Computed values

Crystal; Case; Functional; Remark; Result
a shorted capacitor of polar (Pca21) Hf0.5Zr0.5O2 (001) between Mo(110) electrodes; 8 cation planes thick, ordered alloy, bcc Mo strained to fit the film, abrupt single-domain model, polarization counted from cubic fluorite, with Al in place of the metal of the electrode's first plane at its top interface, at the bottom electrode; r2SCAN+rVV10; "this method missed its lab check; an electrode reconstructed; includes any change in the interface's bonding"; "electron barrier change ΔΦ_n upon polarization switching (away from the electrode minus toward it) -0.03 eV; effective screening length λ_eff -0.003 Å"
shorted FeCAP made of (001)-oriented Pca21 HfO2 and (111)-oriented, titanium-terminated TiN electrodes; 8 cation planes thick, rock-salt TiN strained to fit the film, abrupt single-domain model, polarization counted from cubic fluorite, with 1/2 F added for each outermost cation at its top interface, at the top electrode; r2SCAN+rVV10; "this method missed its lab check; includes any change in the interface's bonding"; "electron barrier change ΔΦ_n upon polarization switching (away from the electrode minus toward it) 0.54 eV; effective screening length λ_eff 0.045 Å"
(0001)-oriented wurtzite Al0.86B0.14N between shorted (111)-oriented copper electrodes; 8 cation planes thick, ordered alloy with zigzag chains of the rarer cation, fcc Cu strained to fit the film, abrupt single-domain model; PBEsol with a finer k-mesh on r2SCAN+rVV10 geometries; "the same calculation in r2SCAN+rVV10 missed its lab check; the electrode is strained by up to 6.1%; includes any change in the interface's bonding"; electron barrier change ΔΦ_n upon polarization switching (away from the electrode minus toward it) 0.56 eV
wurtzite ZnO(0001) thin film sandwiched between RuAl(110) electrodes under short-circuit conditions; 8 cation planes thick, CsCl-type RuAl strained to fit the film, abrupt single-domain model; PBEsol on r2SCAN+rVV10 geometries; "the same calculation in r2SCAN+rVV10 missed its lab check; the electrode is strained by up to 6.2%; an electrode reconstructed; carriers spilled into the film in r2SCAN+rVV10, so barriers and fields reflect a pinned band edge, not the interface; includes any change in the interface's bonding"; electron barrier change ΔΦ_n upon polarization switching (away from the electrode minus toward it) -1.01 eV